| crystal | space group | case | functional | length of lattice vector a [angstrom] | cell length b [angstrom] | unit-cell parameter c [angstrom] | ρ [g/cm^3] | nearest-neighbor distance averaged over all atoms [angstrom] |
|---|---|---|---|---|---|---|---|---|
| As2 Br1 Cl1 Sr4 | P-1, triclinic | ordered P2/m structure | HSE06 | 7.761 | 4.534 | 7.858 | 3.928 | 3.123 |